DFT results

LuTaRu4Sn2 (P4/mmm) (pair: Lu Ta) was studied in a learned potential, where its energy cost of the most favorable two-atom site exchange from a machine learning interatomic potential, in cells relaxed by that potential and not by DFT equals 0.15 eV and its machine-learned potential energy difference, lowest competing ordering minus the given structure, in cells relaxed by that potential and not by DFT (smallest cells, or any size if clearly below that structure) equals -3 meV per atom.